DFT results

Within DFT (r2SCAN), monoclinic AsGaSc4Se2 [P2/m] is found to have an electrons per atom (filled shells, As 4s) of 1.6, a band centre from the Fermi level (filled shells, As 4s) of -11.29 eV, an electrons per atom (filled shells, As 4p) of 4.1, a band centre from the Fermi level (filled shells, As 4p) of -3.10 eV, an electrons per atom (filled shells, Se 4p) of 4.8 and a band centre from the Fermi level (filled shells, Se 4p) of -4.50 eV. rhombohedral B15Bi2K7O30Pb [R32] was studied in DFT (r2SCAN), where its electrons per atom (filled shells, K 3p) equals 6.0, its band centre from the valence band top (filled shells, K 3p) equals -12.77 eV, its electrons per atom (filled shells, Pb 6s) equals 1.9, its band centre from the valence band top (filled shells, Pb 6s) equals -5.96 eV, its electrons per atom (filled shells, Pb 6p) equals 0.8 and its band centre from the valence band top (filled shells, Pb 6p) equals -3.79 eV. Within r2SCAN+rVV10, monoclinic ordered Cs2Sn0.5Si0.5Se3 [Cm] is found to have an electrons per atom (filled shells, Cs 5p) of 6.0, a band centre from the valence band top (filled shells, Cs 5p) of -7.76 eV, an electrons per atom (filled shells, Sn 5s) of 1.2, a band centre from the valence band top (filled shells, Sn 5s) of -7.69 eV, an electrons per atom (filled shells, Sn 5p) of 2.1 and an electrons per atom (filled shells, Si 3p) of 2.3. tetragonal Mg2Pd5Si2Sn [P4/mbm] was studied in DFT (r2SCAN), where its electrons per atom (filled shells, Pd 4d) equals 9.4, its band centre from the Fermi level (filled shells, Pd 4d) equals -3.85 eV, its electrons per atom (filled shells, Sn 5s) equals 1.4, its band centre from the Fermi level (filled shells, Sn 5s) equals -8.19 eV, its electrons per atom (filled shells, Sn 5p) equals 2.9 and its band centre from the Fermi level (filled shells, Sn 5p) equals -3.59 eV. monoclinic Au2GaSn8 [C2/m] was studied in DFT (r2SCAN), where its electrons per atom (filled shells, Sn 5s) equals 1.6, its band centre from the Fermi level (filled shells, Sn 5s) equals -6.88 eV, its electrons per atom (filled shells, Sn 5p) equals 2.4 and its band centre from the Fermi level (filled shells, Sn 5p) equals -3.29 eV. O3-CoNaO2 [R-3m] was studied in r2SCAN+U, where its electrons per atom (filled shells, Co 3d) equals 7.2, its band centre from the valence band top (filled shells, Co 3d) equals -1.92 eV, its electrons per atom (filled shells, O 2p) equals 5.1 and its band centre from the valence band top (filled shells, O 2p) equals -3.11 eV. Within r2SCAN+U, HgCo(CO3)2 [R-3] is found to have an electrons per atom (filled shells, Hg 5d) of 9.9, a band centre from the valence band top (filled shells, Hg 5d) of -5.17 eV, an electrons per atom (filled shells, Co 3d) of 7.2, a band centre from the valence band top (filled shells, Co 3d) of -2.55 eV, an electrons per atom (filled shells, C 2p) of 1.4 and a band centre from the valence band top (filled shells, C 2p) of -6.93 eV. LaPtGeSi2 [I4mm] was studied in DFT (r2SCAN), where its electrons per atom (filled shells, La 5d) equals 2.1, its band centre from the Fermi level (filled shells, La 5d) equals -3.61 eV, its electrons per atom (filled shells, La 4f) equals 0.2, its band centre from the Fermi level (filled shells, La 4f) equals -1.88 eV, its electrons per atom (filled shells, Pt 5d) equals 8.9 and its band centre from the Fermi level (filled shells, Pt 5d) equals -4.86 eV.